Task: estimate the TASK result for an antimony dopant on a tellurium site (site 2 of 2) in ZrTe2 (zirconium ditelluride) (P6_3mc, #186) (1 in 16) (remark: doubtful: the average over energy may be far from the value at the Fermi level itself, and can even change the other way).
Answer: density of states within about 0.4 eV of the Fermi level 0.206 states/eV per atom

Task: estimate the DFT (r2SCAN) result for YTa15Se8 (I4mm, #107).
Answer: density of states within about 0.4 eV of the Fermi level 0.505 states/eV per atom

Q: What does DFT-PBEsol give for Sr3Cu2Zn2As4 (P-3m1, #164)?
A: The density of states within about 0.4 eV of the Fermi level is 0.103 states/eV per atom.

Task: estimate the DFT (r2SCAN) result for a neutral niobium antisite on the molybdenum site (site 2 of 5) in NbWMo14 (P4/mmm, #123) (32-atom cell).
Answer: density of states within about 0.4 eV of the Fermi level 0.519 states/eV per atom

Task: estimate the HSEsol result for IrGe2 (Fm-3m).
Answer: density of states within about 0.4 eV of the Fermi level 0.365 states/eV per atom

Q: What does r2SCAN+SOC give for Ca2Pt4GaSn3 (P-4m2, #115)?
A: The density of states within about 0.4 eV of the Fermi level is 0.467 states/eV per atom.

Q: What does DFT (r2SCAN) give for Ta2MoZnGa (Pmc2_1, #26)?
A: The density of states within about 0.4 eV of the Fermi level is 0.340 states/eV per atom.

Task: estimate the vdW-DF3-opt2 result for a neutral palladium antisite on the silver site in Pd3AgCu2 (P-3m1, #164) (54-atom cell).
Answer: density of states within about 0.4 eV of the Fermi level 0.600 states/eV per atom